{"formula": "intermetallic TiV2Au", "sg": "F-43m", "xc": "DFT-r2SCAN", "electron-phonon coupling constant λ": 0.559, "electrons' mean free path at 300 K [nm]": 1.935}
{"formula": "TiZrMoIr", "sg": "F-43m", "xc": "DFT-r2SCAN", "electron-phonon coupling constant λ": 0.732, "electrons' mean free path at 300 K [nm]": 5.431}
{"formula": "intermetallic LaIrPt", "sg": "Imma", "case": "on the lattice of LaIrNi", "xc": "DFT-PBEsol", "electron-phonon coupling constant λ": 0.424, "electrons' mean free path at 300 K [nm]": 4.420}
{"formula": "face-centered cubic Au", "xc": "DFT-PBEsol", "electron-phonon coupling constant λ": 0.167, "electrons' mean free path at 300 K [nm]": 36.37, "experiment": "electron–phonon coupling constant 0.13 (femtosecond pump-probe reflectivity)"}